Computed values

RbCuH₂ in Fd3̄m, no. 227 was studied in GGA-PBEsol, where its bulk modulus B_0 equals 41 GPa.